First-principles data

Calculations on C6H16GeI2P2 (space group #2) with r²SCAN+rVV10 yield a ⟨V_Bader⟩(Ge) of 25.6 Å3, a ⟨V_Bader⟩(C) of 12.1 Å3, a ⟨V_Bader⟩(P) of 11.5 Å3, a ⟨V_Bader⟩(H) of 6.5 Å3 and a ⟨V_Bader⟩(I) of 49.5 Å3.

Calculations on MnMgGeO4 (space group #74) with r²SCAN+U yield a magnitude of the Mn quadrupole coupling constant of 43.4 MHz, a highest-frequency Mn NQR line of 12.9 MHz, an electric field gradient Vzz at Ge of -10.2 ×10²¹ V/m², an asymmetry parameter η of the Ge EFG tensor of 0.30, a magnitude of the Ge quadrupole coupling constant of 48.3 MHz and a highest-frequency Ge NQR line of 7.98 MHz.

Calculations on Hf3ScGe4 (space group #6) with r2SCAN meta-GGA yield a mean Bader charge on scandium atoms of 1.47 e, a mean Bader charge on hafnium atoms of 1.39 e and a mean Bader charge on germanium atoms of -1.41 e.

Calculations on UTlCl6 (space group #12) with r²SCAN+rVV10 yield a ⟨V_Bader⟩(Tl) of 32.3 Å3, a ⟨V_Bader⟩(U) of 17.2 Å3 and a ⟨V_Bader⟩(Cl) of 31.3 Å3.